formula & space group & system & theory & remark & result \\
\hline
wurtzite gallium nitride & P63mc & gold interstitial (Au_i), ground-state structure at each charge state q & r2SCAN & not checked against measurements & relaxation volume for q = +2, E_F at the VBM 25.5 Å³; relaxation volume in charge state +2 with the Fermi level at the conduction band minimum 36.9 Å³; strain derivative of the defect formation energy, dE_f/dε, for biaxial tension in the (001) plane, q = +2, E_F at the VBM -530 meV/%; strain derivative of the defect formation energy for uniaxial stress along [100] (tensile strain positive), charge state +2, E_F at the VBM, minimum over defect orientations -204 meV/%; formation energy change per unit tensile strain under [100] uniaxial stress, highest value over orientations, q = +2, E_F at the valence band maximum -129 meV/% \\
orthorhombic rhodium silicide & Pnma & hydrogen interstitial (H_i), alternative low-energy configuration, H coordinated to 2 Rh and 2 Si, 1.55 Å from the closest Rh site of the defect-free lattice & r2SCAN & rough, from a coarse k-mesh & trace of the relaxation volume tensor 3.4 Å³ \\
zinc-blende indium phosphide & F-43m & indium vacancy (V_In), ground-state structure at each charge state q & HSE06 & - & relaxation volume for q = -3, E_F at the VBM -19.1 Å³; relaxation volume in charge state -3 with the Fermi level at the conduction band minimum -61.6 Å³; strain derivative of the defect formation energy, dE_f/dε, for biaxial tension in the (001) plane, q = -3, E_F at the VBM 77 meV/%; ∂E_form/∂ε for [110] uniaxial loading with free lateral relaxation, tensile strain positive, charge -3, Fermi energy at the VBM 38 meV/% \\
m-zirconia & - & tin interstitial (Sn_i), in the energetically most favorable arrangement on its migration route & HSE06 & a rival form or path lies close; not checked against measurements & relaxation volume of the defect with charge 0 18.4 Å³ \\
cubic ruthenium monosilicide & Pm-3m & cobalt substituting for ruthenium (Co_Ru) & r2SCAN & it's magnetic in only some functionals & Ω_rel (supercell size: 216 sites) -2.9 Å³; shortest defect–Si distance 2.47 Å; Q_Bader(Co), defect atom -0.16 e; Co defect site moment along the supercell's total magnetic moment 1.19 μ_B \\
α-alumina & - & zirconium substituting for aluminum (Zr_Al), ground-state structure at each charge state q & r2SCAN & not checked against measurements & relaxation volume of the defect with charge 0 12.1 Å³ \\
cubic cobalt & Fm-3m & fluorine interstitial (F_i), ferromagnetic phase, F at its ground-state site, 4 Co in its first shell & RPBE & rough, from a coarse k-mesh & trace of the relaxation volume tensor 14.6 Å³ \\
m-hafnium oxide & - & sulfur substituting for oxygen (S_O), ground-state structure at each charge state q & HSE06 & not checked against measurements & relaxation volume of the defect with charge 0 4.2 Å³; strain derivative of the formation energy in charge state 0 under tensile biaxial strain in the (001) plane -282 meV/%; strain derivative of the defect formation energy under uniaxial tension along [100], charge state 0 -12 meV/% \\
monoclinic IGZO & P2/m & vacancy-aluminum pair (V_In–Al_Zn), cation-ordered phase, lowest-total-energy configuration at each defect charge & HSE06 & not checked against measurements & relaxation volume for q = -2, E_F at the VBM -4.4 Å³; relaxation volume in charge state -2 with the Fermi level at the conduction band minimum -11.8 Å³; strain derivative of the defect formation energy, dE_f/dε, for biaxial tension in the (001) plane, q = -2, E_F at the VBM 40 meV/%; ∂E_form/∂ε for [100] uniaxial loading with free lateral relaxation, tensile strain positive, charge -2, Fermi energy at the VBM 35 meV/% \\
MgO & Fm-3m & vacancy of Mg next to a vacancy of O, in its lowest form at each charge & HSE06 & not checked against measurements & relaxation volume for q = -2, E_F at the VBM 6.5 Å³; relaxation volume in charge state -2 with the Fermi level at the conduction band minimum -14.1 Å³; biaxial strain coefficient of the defect formation energy ((001) plane, tensile positive), lowest value over all orientations, charge state -2, Fermi energy at the valence-band edge -110 meV/%; maximum dE_f/dε over defect orientations for biaxial tensile strain in the (001) plane, q = -2, E_F at the VBM -84 meV/%; strain derivative of the defect formation energy for uniaxial stress along [110] (tensile strain positive), charge state -2, E_F at the VBM, minimum over defect orientations -52 meV/%; formation energy change per unit tensile strain under [110] uniaxial stress, highest value over orientations, q = -2, E_F at the valence band maximum -40 meV/% \\
rutile tin dioxide & - & nitrogen-fluorine pair (N_O–F_O), ground-state structure at each charge state q & HSE06 & not checked against measurements & relaxation volume of the defect with charge 0 3.6 Å³; strain derivative of the formation energy in charge state 0 under tensile biaxial strain in the (001) plane -51 meV/%; strain derivative of the defect formation energy under uniaxial tension along [100], charge state 0 -11 meV/% \\
zinc-blende gallium phosphide & - & nitrogen interstitial (N_i), in the energetically most favorable arrangement on its migration route & HSE06 & not checked against measurements & relaxation volume of the defect with charge 0 10.8 Å³ \\
orthorhombic Al3Ni & Pnma & nickel on the aluminum site (Ni_Al), Wyckoff position 4c (Al) & r2SCAN & - & Ω_rel (supercell size: 192 sites) -3.7 Å³; shortest defect–Al distance 2.52 Å; Δr(Ni), displacement of the defect atom from the site centre 0.26 Å; Q_Bader(Ni), defect atom -0.89 e \\
Al5W & P6322 & Cl on Al's site, the 2b Al site & r2SCAN & - & Ω_rel (supercell size: 216 sites) 6.6 Å³; shortest defect–Al distance 2.55 Å; Δr(Cl), displacement of the defect atom from the site centre 0.43 Å \\
wurtzite AlN & P63mc & Zr on Al's site next to a vacancy of N, in its lowest form at each charge & HSE06 & not checked against measurements & relaxation volume for q = -1, E_F at the VBM 7.4 Å³; relaxation volume in charge state -1 with the Fermi level at the conduction band minimum 0.4 Å³; strain derivative of the defect formation energy, dE_f/dε, for biaxial tension in the (001) plane, q = -1, E_F at the VBM -256 meV/%; strain derivative of the defect formation energy for uniaxial stress along [100] (tensile strain positive), charge state -1, E_F at the VBM, minimum over defect orientations -124 meV/%; formation energy change per unit tensile strain under [100] uniaxial stress, highest value over orientations, q = -1, E_F at the valence band maximum -74 meV/% \\
alpha-calcium fluoride & - & hydrogen-oxygen pair (H_i–O_F), ground-state structure at each charge state q & HSE06 & not checked against measurements & relaxation volume for q = +1, E_F at the VBM 7.8 Å³; relaxation volume in charge state +1 with the Fermi level at the conduction band minimum 20.0 Å³ \\